Calculated properties

compound & case & method & Hirshfeld charge on Ir [e] & Hirshfeld ρ$_{s}$(Ir) \\
\hline
gaseous IrCp(NCMe)⁺ & doublet, rearranged, cation of: (acetonitrile)(cyclopentadienyl)iridium & ωB97X-D3(BJ) & 0.31 & 0.66 \\